{"formula": "Ni4ScMg", "sg": "F-43m, cubic", "case": "neutral Sc on the Ni site, 24-atom cell, from the pure elements", "xc": "revTPSS", "remark": "doubtful: it includes the strain energy of another functional's geometry", "energy of formation [eV]": 1.07}
{"formula": "AlCu", "sg": "P21/m", "case": "(010) surface, 8.0 Å film", "xc": "EAM (force field)", "surface energy σ [J m-2]": 1.26}
{"formula": "RhNb", "sg": "P2/m, monoclinic", "case": "Au substituting for Rh (site 2 of 2), 1 in 12", "xc": "DFT (r2SCAN)", "density of states within about 0.4 eV of the Fermi energy [states/eV per atom]": 0.865}
{"formula": "AlIn6As2Sb5", "sg": "Cm, monoclinic", "case": "neutral In vacancy (site 5 of 6), 42-atom cell, from the pure elements", "xc": "DFT (r2SCAN)", "remark": "doubtful", "energy of formation [eV]": 2.97}
{"formula": "InRuZrSc", "sg": "P4mm, tetragonal", "case": "Nb substituting for Sc, 1 in 8", "xc": "DFT (PBEsol)", "theoretical energy gap between occupied and unoccupied states [eV]": 0.000}
{"formula": "SnHgCuAgS4", "sg": "I-4, tetragonal", "xc": "HSE06+SOC", "theoretical maximum gap around the Fermi energy [eV]": 0.797, "theoretical energy gap between occupied and unoccupied states [eV]": 0.797}
{"formula": "RuI3", "sg": "P-31m", "case": "Sn substituting for Ru, 1 in 6", "xc": "rVV10", "density of states within about 0.4 eV of the Fermi energy [states/eV per atom]": 0.954, "near-E_F spin polarization [%]": -25.43, "total magnetization of the cell [Bohr magnetons]": 3.625, "maximum spin magnetic moment on a single atom [Bohr magnetons]": 0.603}
{"formula": "Al5P4Sb", "sg": "I-4, tetragonal", "case": "(100) slab, 17.7 Å film", "xc": "r2SCAN+rVV10", "conduction band minimum below the vacuum level [eV]": 4.34}